PET-OMat-S (machine-learned potential) gives KBaTi2O6 (Fm-3m) a volume of 13 Å³/atom. hybrid DFT (HSE06) predicts that WRuCo2 (P4/mmm) has a volume of 12 Å³/atom.